With binary-encounter-Bethe (BEB) theory on Hartree-Fock orbitals with an ωB97M-V threshold, we obtain for gaseous OsMe4 (name: tetramethylosmium) (remark: not checked against measurements; Hartree-Fock's electronic state may differ from DFT's) a total electron impact ionisation cross-section at 50 eV of 18.7 Å², a total electron impact ionisation cross-section at 70 eV of 19.5 Å², a total electron impact ionisation cross-section at 100 eV of 18.8 Å², a total electron impact ionisation cross-section at 200 eV of 14.7 Å², a total electron impact ionisation cross-section at 500 eV of 8.57 Å² and a total electron impact ionisation cross-section at 1000 eV of 5.17 Å².
With r2SCAN meta-GGA, we obtain for an In atom (bonded to 5 O; 3.23 Å from the defect) at interstitial H (charge +1; as a hydroxyl; nearest metals Ga at 2.3 Å, In at 2.8 Å, In at 2.9 Å, In at 3.2 Å and In at 3.3 Å) in reduced-density amorphous InGaZnO4 (ρ = 5.53 g cm⁻³) (remark: not checked against measurements; a learned potential made the glass; without the cell's charged background, about 0.2 eV higher per unit of positive charge; with the core hole its sign may differ) an initial-state In 1s core-level binding energy shift relative to the In average in the defect-free film of -0.08 eV and an initial-state chemical shift of the In 1s XPS binding energy from the same atom's defect-free value of 0.17 eV.